Computed values

RPBE predicts that Ruddlesden-Popper Sr2ZrO4 (+0.8% biaxial strain in the (001) plane) has a hole mass (harmonic mean over directions) of 1.567 m_e, an energy relative to the unstrained cell of 1.134 meV/atom and a mean in-plane stress, positive in tension of 1.641 GPa.
vdW-DF-cx predicts that ZrWO5 (Pmn21, #31) has a hole mass (harmonic mean over directions) of 2.626 m_e.
GLLB-SC gives ordered Ga0.875Al0.125N (Cm, #8) a hole mass (harmonic mean over directions) of 0.504 m_e.
GGA-PBEsol gives La2Lu2N3F3 (Pm, #6) (+2% biaxial strain in the (001) plane, other dimensions held) a hole mass (harmonic mean over directions) of 1.190 m_e, an energy relative to the unstrained cell of 7.890 meV/atom and a mean in-plane stress, positive in tension of 4.293 GPa.
GGA-PBEsol predicts that ordered Ge2.5Sn0.5N4 (Pm, #6) (-0.5% biaxial strain in the (100) plane) (remark: doubtful) has a hole mass (harmonic mean over directions) of 4.275 m_e.
r2SCAN+D3(BJ) gives GaAlB2N4 (Cm) (-1% biaxial strain in the (100) plane) a hole mass (harmonic mean over directions) of 0.743 m_e, an energy relative to the unstrained cell of 3.336 meV/atom and a mean in-plane stress, positive in tension of -6.357 GPa.
GGA-PBEsol predicts that Ba3Ti2SnO9 (P4/mmm, #123) (remark: doubtful) has a hole mass (harmonic mean over directions) of 1.358 m_e.
LDA predicts that double perovskite BYNO (+2% biaxial strain in the (111) plane) (remark: doubtful: the result may have an error that comes from the set-up or the analysis) has a hole mass (harmonic mean over directions) of 1.441 m_e.
r²SCAN gives Na3AlP2 (C2/c, #15) (-1.5% biaxial strain in the (001) plane) a hole mass (harmonic mean over directions) of 1.518 m_e, an energy relative to the unstrained cell of 1.946 meV/atom and a mean in-plane stress, positive in tension of -0.892 GPa.
optB88-vdW predicts that YPbSbI2 (P-6m2, #187) (remark: doubtful) has a hole mass (harmonic mean over directions) of 1.101 m_e.
GGA-PBEsol gives SiGeP2O (P21) a hole mass (harmonic mean over directions) of 0.648 m_e.
GGA-PBEsol gives Mg7PbSe6Te2 (Amm2, #38) a hole mass (harmonic mean over directions) of 1.838 m_e.
AM05 gives Zn2SSe (P3m1) (+1% biaxial strain in the (0001) plane) a hole mass (harmonic mean over directions) of 0.364 m_e.
In the lab, unstrained C (diamond, Fd-3m) shows a hole mass of 0.75 m_e (298 K). revPBE+D3(BJ) predicts that lonsdaleite (carbon) (P63/mmc, #194) (+1.6% biaxial strain in the (0001) plane) has a hole mass (harmonic mean over directions) of 0.456 m_e, an energy relative to the unstrained cell of 11.43 meV/atom and a mean in-plane stress, positive in tension of 19.70 GPa.
PBE+D3(BJ) gives CuPt-type In0.5Ga0.5P (+3% biaxial strain in the (0001) plane, other dimensions held) a hole mass (harmonic mean over directions) of 0.188 m_e, an energy relative to the unstrained cell of 20.81 meV/atom and a mean in-plane stress, positive in tension of 4.505 GPa.
AM05 predicts that La2MnSnO6 (C2/m, #12) (remark: doubtful) has a hole mass (harmonic mean over directions) of 1.168 m_e.
SCAN gives Mg2PI (P3m1, #156) a hole mass (harmonic mean over directions) of 0.451 m_e.
PW91 gives a 2D form of ordered Sn0.5Ge0.5Se (+2.4% biaxial strain in its plane) a hole mass (harmonic mean over directions) of 0.333 m_e, an energy relative to the unstrained cell of 7.282 meV/atom and a mean in-plane stress, positive in tension of 1.007 N/m.
GGA-PBEsol predicts that ordered Mg0.75Zn0.25O (P3m1, #156) (-1.5% biaxial strain in the (11-20) plane) has a hole mass (harmonic mean over directions) of 1.037 m_e, an energy relative to the unstrained cell of 2.606 meV/atom and a mean in-plane stress, positive in tension of -2.132 GPa.
SCAN predicts that K2PtBr6 (potassium hexabromoplatinate(IV)) (Fm-3m, #225) (at 2 GPa) (remark: doubtful) has a hole mass (harmonic mean over directions) of 0.816 m_e.
optB88-vdW gives ordered Ge0.5Si0.5O2 (C2, #5) (+2.4% uniaxial strain along [100], other dimensions held) (remark: doubtful) a hole mass (harmonic mean over directions) of 2.012 m_e.
r²SCAN predicts that ordered Cd0.25Zn0.75O (I-42m, #121) has a hole mass (harmonic mean over directions) of 0.400 m_e.
AM05 predicts that α-bismuth oxide (P21/c, #14) (+3% biaxial strain in the (010) plane) has a hole mass (harmonic mean over directions) of 1.212 m_e.
GGA-PBEsol gives TiSiO4 (titanium orthosilicate) (P2, #3) (remark: doubtful) a hole mass (harmonic mean over directions) of 2.180 m_e.